We ran PBE on Al4NiRu (R-3m) and found that its D(E) averaged from about 0.4 eV below to about 0.4 eV above E_F is 0.493 states/eV per atom.

When Ta2ZrC3 (Pmmn) is calculated with rev-vdW-DF2 (remark: doubtful), the D(E) averaged from about 0.4 eV below to about 0.4 eV above E_F is 0.285 states/eV per atom.